{"formula": "ligand-exchange intermediate for NbBr5(g) + Al(CH3)3(g) → Nb(CH3)Br4(g) + Al(CH3)2Br(g)", "case": "singlet state, old and new bonds both present", "xc": "ωB97M-V//ωB97X-D3(BJ)", "remark": "not checked against measurements", "H − H(separated reactants) at 298 K [kJ mol⁻¹]": -73.7}
{"formula": "reactant complex of the gas-phase oxidative addition Ru(CH3)Cp(CO) + SiH2Cl2 → RuH(SiHCl2)(CH3)Cp(CO)", "case": "spin multiplicity 1", "xc": "ωB97M-V//ωB97X-D3(BJ)", "remark": "not checked against measurements", "H − H(separated reactants) at 298 K [kJ mol⁻¹]": -62.3}
{"formula": "the reactant complex of the gas-phase abstraction Pt(CH3)2(cod) + Cl → Pt(CH2)(CH3)(cod) + HCl", "case": "doublet; cod: 1,5-cyclooctadiene", "xc": "ωB97M-V//ωB97X-D3(BJ)", "remark": "not checked against measurements", "H − H(separated reactants) at 298 K [kJ mol⁻¹]": -141.0}
{"formula": "the product complex of the gas-phase ligand exchange RuCl2(CO)3 + Si2H6 → RuHCl(CO)3 + SiH3SiH2Cl", "case": "singlet", "xc": "ωB97M-V//ωB97X-D3(BJ)", "remark": "not checked against measurements", "H − H(separated reactants) at 298 K [kJ mol⁻¹]": -115.1}
{"formula": "the reactant complex of the gas-phase reaction MoCl5 + HOSiH2OSiH2OH → Mo(OSiH2OSiH2OH)Cl4 + HCl", "case": "doublet; path: proton relay through the neighboring OH; second reactant: a molecular model of a pair of neighbouring silanols; surface modeled: silica", "xc": "r2SCAN-D4//ωB97X-D3(BJ)", "remark": "not checked against measurements", "H − H(separated reactants) at 298 K [kJ mol⁻¹]": -66.7}
{"formula": "ligand-exchange intermediate for NbI5(g) + AlCl3(g) → NbClI4(g) + AlCl2I(g)", "case": "singlet state, old and new bonds both present", "xc": "r2SCAN-D4//ωB97X-D3(BJ)", "remark": "not checked against measurements", "H − H(separated reactants) at 298 K [kJ mol⁻¹]": -77.2}
{"formula": "entrance-channel complex of the gas-phase MoBr4 + SiH4 → MoH(SiH3)Br4 oxidative addition", "case": "in the S = 1 spin state", "xc": "PBE0-D3(BJ)//ωB97X-D3(BJ)", "remark": "not checked against measurements", "H − H(separated reactants) at 298 K [kJ mol⁻¹]": -9.7}
{"formula": "ligand-exchange intermediate for TaCl5(g) + Al(C2H5)3(g) → Ta(C2H5)Cl4(g) + Al(C2H5)2Cl(g)", "case": "singlet state, old and new bonds both present", "xc": "ωB97M-V//ωB97X-D3(BJ)", "remark": "not checked against measurements", "H − H(separated reactants) at 298 K [kJ mol⁻¹]": -83.6}
{"formula": "reactant complex of the gas-phase oxidative addition Ir(EtCp) + CH3OH → IrH(CH3O)(EtCp)", "case": "in the S = 1 spin state", "xc": "r2SCAN-D4//ωB97X-D3(BJ)", "remark": "not checked against measurements; strong spin-orbit coupling is left out", "H − H(separated reactants) at 298 K [kJ mol⁻¹]": -102.6}
{"formula": "the product complex of the gas-phase protolysis Pt(MeCp)(CH3)3 + HI → Pt(CH3)3I + MeCpH", "case": "singlet; MeCpH: 1-methylcyclopentadiene", "xc": "r2SCAN-D4//ωB97X-D3(BJ)", "remark": "not checked against measurements", "H − H(separated reactants) at 298 K [kJ mol⁻¹]": -64.8}
{"formula": "reactant complex (RC) for HF + Si(NH2)(OSiH3)3 → NH3 + SiF(OSiH3)3 in the gas phase", "case": "singlet; second reactant: a molecular model of an amino group on oxide; surface modeled: silicon oxynitride", "xc": "r2SCAN-D4//ωB97X-D3(BJ)", "remark": "not checked against measurements", "H − H(separated reactants) at 298 K [kJ mol⁻¹]": -47.7}
{"formula": "gas-phase adduct of SnCl2 with N2H4 preceding protonolysis to Sn(NH2NH)Cl and HCl", "case": "spin multiplicity 1", "xc": "ωB97M-V//ωB97X-D3(BJ)", "remark": "not checked against measurements", "H − H(separated reactants) at 298 K [kJ mol⁻¹]": -102.0}
{"formula": "reactant complex of the gas-phase reaction Hf(MeCp)2(CH3)2 + HOSiH2OSiH2OH → Hf(OSiH2OSiH2OH)(MeCp)(CH3)2 + MeCpH", "case": "singlet; path: direct proton transfer from the second OH; second reactant: a molecular model of a pair of neighbouring silanols; surface modeled: silica; MeCpH: 1-methylcyclopentadiene", "xc": "r2SCAN-D4//ωB97X-D3(BJ)", "remark": "not checked against measurements", "H − H(separated reactants) at 298 K [kJ mol⁻¹]": -29.8}
{"formula": "reactant complex of the gas-phase abstraction Ni(acac)2 + Cl → Ni(CH3C(O)CHC(CH2)O)(acac) + HCl", "case": "quartet; acac: acetylacetonate", "xc": "r2SCAN-D4//ωB97X-D3(BJ) (ωB97X-V for some structures)", "remark": "not checked against measurements; a ground state's spin is unsure", "H − H(separated reactants) at 298 K [kJ mol⁻¹]": -135.8}
{"formula": "reactant complex of the gas-phase ligand exchange Cu(P(CH3)3)(acac) + AlH3 → CuH(P(CH3)3) + AlH2(acac)", "case": "singlet; acac: acetylacetonate", "xc": "PW6B95-D3(BJ)//ωB97X-D3(BJ)", "remark": "not checked against measurements", "H − H(separated reactants) at 298 K [kJ mol⁻¹]": -152.6}
{"formula": "prereaction complex for the ligand exchange IrCl(CO)3(g) + AlH3(g) → IrH(CO)3(g) + AlH2Cl(g)", "case": "spin multiplicity 1", "xc": "PW6B95-D3(BJ)//ωB97X-D3(BJ)", "remark": "not checked against measurements", "H − H(separated reactants) at 298 K [kJ mol⁻¹]": -49.0}
{"formula": "product complex of the gas-phase protolysis Cu(Me-amd) + CH3OH → Cu(CH3O) + HMe-amd", "case": "singlet; HMe-amd: N,N'-dimethylacetamidine, Me-amd: N,N'-dimethylacetamidinate", "xc": "ωB97M-V//ωB97X-D3(BJ)", "remark": "not checked against measurements", "H − H(separated reactants) at 298 K [kJ mol⁻¹]": -134.4}
{"formula": "post-reaction complex for the gas-phase ligand metathesis RhCl(PF3)2 + AlI3 → RhI(PF3)2 + AlClI2", "case": "spin multiplicity 1", "xc": "PW6B95-D3(BJ)//ωB97X-D3(BJ)", "remark": "not checked against measurements", "H − H(separated reactants) at 298 K [kJ mol⁻¹]": -227.6}
{"formula": "the reactant complex of the gas-phase protolysis NbCl5 + CH3CH(CH3)OH → Nb(CH3CH(CH3)O)Cl4 + HCl", "case": "singlet", "xc": "PBE0-D3(BJ)//ωB97X-D3(BJ)", "remark": "not checked against measurements", "H − H(separated reactants) at 298 K [kJ mol⁻¹]": -82.3}
{"formula": "product complex of the gas-phase ligand exchange Ir(acac)(cod) + Si2H6 → IrH(cod) + CH3C(O)CHC(CH3)OSiH2SiH3", "case": "singlet; acac: acetylacetonate, cod: 1,5-cyclooctadiene", "xc": "r2SCAN-D4//ωB97X-D3(BJ)", "remark": "not checked against measurements", "H − H(separated reactants) at 298 K [kJ mol⁻¹]": -85.8}
{"formula": "the product complex of the gas-phase ligand exchange RhF6 + AlCl3 → RhClF5 + AlCl2F", "case": "quartet", "xc": "r2SCAN-D4//ωB97X-D3(BJ)", "remark": "not checked against measurements", "H − H(separated reactants) at 298 K [kJ mol⁻¹]": -204.4}
{"formula": "post-reaction complex for the gas-phase ligand metathesis MoOF4 + AlH3 → MoH(O)F3 + AlH2F", "case": "spin multiplicity 1", "xc": "r2SCAN-D4//ωB97X-D3(BJ) (ωB97X-V for some structures)", "remark": "not checked against measurements", "H − H(separated reactants) at 298 K [kJ mol⁻¹]": -217.9}
{"formula": "reactant complex of the gas-phase reaction Hf(N(CH3)2)3Cp + HOSiH2OSiH2OH → Hf(OSiH2OSiH2OH)(N(CH3)2)3 + CpH", "case": "singlet; second reactant: a molecular model of a pair of neighbouring silanols; surface modeled: silica", "xc": "PBE0-D3(BJ)//ωB97X-D3(BJ)", "remark": "not checked against measurements", "H − H(separated reactants) at 298 K [kJ mol⁻¹]": -77.0}
{"formula": "the reactant complex of the gas-phase reaction Ru(tmm)(CO)2 + Si(NH2)(OSiH3)3 → RuH(NHSi(OSiH3)3)(tmm)(CO)2", "case": "singlet; second reactant: a molecular model of an amino group on oxide; surface modeled: silicon oxynitride; tmm: trimethylenemethane", "xc": "ωB97M-V//ωB97X-D3(BJ)", "remark": "not checked against measurements", "H − H(separated reactants) at 298 K [kJ mol⁻¹]": -118.9}
{"formula": "product-side complex on the gas-phase silylation pathway from Nb(CH3O)5 + SiH4 to Nb(CH3O)4(SiH3) + CH3OH", "case": "spin multiplicity 1", "xc": "ωB97M-V//ωB97X-D3(BJ)", "remark": "not checked against measurements", "H − H(separated reactants) at 298 K [kJ mol⁻¹]": 69.2}
{"formula": "gas-phase adduct of TaI5 with HCOOH preceding protonolysis to Ta(HCOO)I4 and HI", "case": "spin multiplicity 1", "xc": "r2SCAN-D4//ωB97X-D3(BJ)", "remark": "not checked against measurements", "H − H(separated reactants) at 298 K [kJ mol⁻¹]": -70.1}
{"formula": "post-reaction complex for the gas-phase ligand metathesis MoBr4 + AlH3 → MoHBr3 + AlH2Br", "case": "in the S = 1 spin state", "xc": "ωB97M-V//ωB97X-D3(BJ)", "remark": "not checked against measurements", "H − H(separated reactants) at 298 K [kJ mol⁻¹]": -160.3}
{"formula": "reactant complex of the gas-phase protolysis SiH3N(CH3)2 + HCOOH → SiH2(N(CH3)2)(OCHO) + H2", "case": "spin multiplicity 1", "xc": "r2SCAN-D4//ωB97X-D3(BJ)", "remark": "not checked against measurements", "H − H(separated reactants) at 298 K [kJ mol⁻¹]": -40.9}
{"formula": "the product complex of the gas-phase abstraction InF3 + SiCl3 → InF2 + SiCl3F", "case": "doublet", "xc": "ωB97M-V//ωB97X-D3(BJ)", "remark": "not checked against measurements", "H − H(separated reactants) at 298 K [kJ mol⁻¹]": -248.0}
{"formula": "prereaction complex for the ligand exchange RhCl(CO)2(g) + AlH(CH3)2(g) → RhH(CO)2(g) + Al(CH3)2Cl(g)", "case": "spin multiplicity 1", "xc": "r2SCAN-D4//ωB97X-D3(BJ)", "remark": "not checked against measurements", "H − H(separated reactants) at 298 K [kJ mol⁻¹]": -166.7}
{"formula": "an intermediate of the gas-phase ligand exchange IrCp(CO)2 + AlH3 → IrH(CO)2 + AlH2Cp", "case": "singlet, with both the old and the new bonds", "xc": "PBE0-D3(BJ)//ωB97X-D3(BJ)", "remark": "not checked against measurements", "H − H(separated reactants) at 298 K [kJ mol⁻¹]": -70.7}
{"formula": "ligand-exchange intermediate for TiCl4(g) + Al(CH3)3(g) → Ti(CH3)Cl3(g) + Al(CH3)2Cl(g)", "case": "singlet state, old and new bonds both present", "xc": "r2SCAN-D4//ωB97X-D3(BJ)", "remark": "not checked against measurements", "H − H(separated reactants) at 298 K [kJ mol⁻¹]": -31.5}